(111) surface of silicon with one H atop every top-layer Si atom, etch step (*Si)GeI3 + HF(g) → *SiH + GeI3F(g) (HF breaking the last Ge-Si back bond), 1.15 nm^2 surface supercell
functional: transition-state theory on rev-vdW-DF2//r²SCAN+rVV10
remark: r2SCAN+rVV10 missed its lab check on barriers
log10 of the reaction rate per free site (s⁻¹) from the gas at 1 Torr and 25 °C: -28.3
log10 of the reaction rate per free site (s⁻¹) from the gas at 1 Torr and 250 °C: -14.9
log10 of the reaction rate per free site (s⁻¹) from the gas at 1 Torr and 600 °C: -7.7
log10(k/s⁻¹) from the adsorbed state at 25 °C: -23.0
log10(k/s⁻¹) from the adsorbed state at 250 °C: -8.2

SiO2(101) surface (α-cristobalite) bearing 4.9 OH/nm² as single silanols, reaction O-H* + SiH3(NSi2H6) → O-SiH3* + disilazane (first ligand exchange), periodic surface cell, 1.63 nm²
functional: transition-state theory on ωB97M-V//r²SCAN+rVV10
remark: r2SCAN+rVV10 missed its lab check on barriers
log10 of the reaction rate per free site in s⁻¹ from the gas at 1 Torr and 100 °C: -4.9
log10 of the reaction rate per free site in s⁻¹ from the gas at 1 Torr and 200 °C: -3.9
log10 of the reaction rate per free site in s⁻¹ from the gas at 1 Torr and 300 °C: -3.2
log10 of the reaction rate per free site in s⁻¹ from the gas at 1 Torr and 400 °C: -2.8
log10(k/s⁻¹) from the adsorbed state at 100 °C: 0.3
log10(k/s⁻¹) from the adsorbed state at 200 °C: 2.6

otherwise H-covered Si(001) with a (2×1) reconstruction, reaction NH3(g) → NH2* + H* (dissociative adsorption) at the two atoms of one dimer (bare Ge and bare Ge), periodic surface cell, 2.36 nm²
functional: transition-state theory on rev-vdW-DF2//r²SCAN+rVV10
remark: r2SCAN+rVV10 missed its lab check on barriers
log10 of the reaction rate per free site in s⁻¹ from the gas at 1 Torr and 400 °C: 1.2
log10 of the reaction rate per free site in s⁻¹ from the gas at 1 Torr and 600 °C: 1.5
log10 of the reaction rate per free site in s⁻¹ from the gas at 1 Torr and 800 °C: 1.7
log10 of the reaction rate per free site in s⁻¹ from the gas at 1 Torr and 1000 °C: 1.9
log10(k/s⁻¹) from the adsorbed state at 400 °C: 4.2
log10(k/s⁻¹) from the adsorbed state at 600 °C: 6.0